Calculated properties

## trigonal TiP2O6F2 [P-3m1, #164]
rVV10 results
volume: 13.0 Å³ per atom

## monoclinic As4O2Se3S [Cm, #8]
HSE06+D3 results
volume: 20.7 Å³ per atom